[r2SCAN] NbRu2Fe (Fm-3m), neutral Nb-on-Ru antisite, 32-atom cell, from the pure elements: ΔEf = 1.1 eV
[r2SCAN] BaSrAgSb (F-43m), neutral barium vacancy defect, 32-atom cell: mean radial shift ⟨Δr⟩ of the defect's first neighbours (negative if inward) = 0.059 Å, largest displacement of a host atom = 0.246 Å
[MS1] Ni5Si, thin (010)-oriented layer, about 11 Å thick, with Pt for the outermost Ni: density of states N(E) averaged over approximately EF ± 0.2 eV = 0.634 states/eV per atom, spin polarisation near the Fermi level = -26.01 %, largest local magnetic moment (spin contribution) = 0.612 μ_B
[r2SCAN] HfAuCuIn (F-43m), (1 1 0) face, 6.9 Å film: density of states N(E) averaged over approximately EF ± 0.2 eV = 0.683 states/eV per atom